We ran an independent-particle absorption spectrum with spin-orbit coupling (r2SCAN, with HSE06's shift) on Sr<sub>4</sub>SnTe<sub>5</sub> (Imm2, orthorhombic) (gap: HSE06, wavelength: 589, thickness: 500) and found that its computed SOC-included offset of the absorption edge above E<sub>g</sub> is 0.05 eV, its SOC-included refractive index at a wavelength of 589 nm is 3.34 and its birefringence Δn at 589 nm including spin-orbit coupling is 0.767.

We ran an independent-particle absorption spectrum with spin-orbit coupling (r2SCAN, with HSE06's shift) on LiSb(CO<sub>3</sub>)<sub>2</sub> (R-3, rhombohedral) (gap: HSE06, wavelength: 589, thickness: 500) and found that its computed SOC-included offset of the absorption edge above E<sub>g</sub> is 0.13 eV, its SOC-included refractive index at a wavelength of 589 nm is 2.06 and its birefringence Δn at 589 nm including spin-orbit coupling is 0.299.

We ran an independent-particle absorption spectrum with spin-orbit coupling (r2SCAN, with r2SCAN+rVV10's shift) on Bi2AuGeSe5 (P2/m) (gap: own, wavelength: 589, thickness: 500) and found that its computed SOC-included offset of the absorption edge above E<sub>g</sub> is 0.29 eV, its SOC-included refractive index at a wavelength of 589 nm is 4.49 and its birefringence Δn at 589 nm including spin-orbit coupling is 0.634.

We ran an independent-particle absorption spectrum with spin-orbit coupling (r2SCAN, with HSE06's shift) on Ca<sub>4</sub>AsCl<sub>5</sub> (P-3m1, trigonal) (gap: HSE06, wavelength: 589, thickness: 500) and found that its computed SOC-included offset of the absorption edge above E<sub>g</sub> is 0.00 eV, its SOC-included refractive index at a wavelength of 589 nm is 1.97 and its birefringence Δn at 589 nm including spin-orbit coupling is 0.015.